DFT results

crystal & symmetry & method & color coordinate L* & CIE 1976 a* coordinate & b* (CIELAB color) & chroma C* \\
\hline
Y5P4Se & C2/m & r2SCAN & 64 & -1 & -2 & 2 \\
LaPd4Cu & P-6m2 & r2SCAN & 82 & -2 & 4 & 4 \\
Sn2InMg7 & I4/mmm & r2SCAN & 84 & -1 & -4 & 5 \\
NiTbBC & P4/nmm & r2SCAN & 76 & -2 & 3 & 4 \\
Mn3V2Ge2 & R3m & r2SCAN & 77 & -2 & 4 & 5 \\
SnRhSc2 & P4/mmm & r2SCAN & 77 & 0.00 & 2 & 2 \\
Zn2CaBaGe2 & P-3m1 & r2SCAN & 76 & -1 & 8 & 8 \\
Y3AuAl3Sn2 & P-62m & r2SCAN & 78 & -1 & 1 & 2 \\
Y3Ag2Ga4 & C2/m & r2SCAN & 77 & 0.00 & 6 & 6 \\
MgSc & P4/nmm & r2SCAN & 82 & -3 & 5 & 6 \\
WH & P63/mmc & r2SCAN & 75 & -1 & -2 & 2 \\
GaPt4La2Ge3 & P-4m2 & r2SCAN & 72 & 7 & 1 & 7 \\
In5La2Ge & Pbam & r2SCAN & 88 & -1 & 3 & 3 \\
Cu6PdMn & P-6m2 & r2SCAN & 82 & -1 & 2 & 2 \\
Ba3Pd8In & R3m & r2SCAN & 78 & 1 & 5 & 5 \\
PdV2N & R3m & r2SCAN & 84 & 0.00 & 2 & 2 \\